CoGeTe (#61), Va<sub>Ge</sub>[0], 24-atom supercell, referenced to the pure elements / r²SCAN / formation energy E<sub>f</sub> 1.99 eV
Sc<sub>4</sub>BBrCl<sub>4</sub> (#12), B<sub>i</sub>[0], 30-atom supercell, referenced to the pure elements / PET-OMAD-S (machine-learned potential) / formation energy E<sub>f</sub> 0.96 eV
alpha-caesium tetraiodocadmate, Va<sub>I</sub>[0] (4-fold site), 28-atom supercell, referenced to the pure elements / GGA-PBEsol / formation energy E<sub>f</sub> 2.68 eV
RhPd<sub>8</sub> intermetallic (#139), Va<sub>Pd</sub>[0] (next to 11 Pd and 1 Rh), in the rhodium-rich limit, using a cell of 27 atoms / GGA-PBEsol / formation energy E<sub>f</sub> 1.59 eV